Mg diffusion along the Σ19 (331)[1-10] symmetric tilt grain boundary in fcc Al was studied in DFT (PBEsol) (remark: the same calculation in r2SCAN missed its lab check), where its activation energy for migration of the Mg–vacancy pair on Al sites along [1-10] equals 0.81 eV and its activation energy for migration of the Mg–vacancy pair on Al sites along [11-6] equals 1.10 eV.